Y3Zn11 (space group C2/m) was studied in MS-B86bl, where its N(E) within ~0.4 eV of EF equals 0.450 states/eV per atom.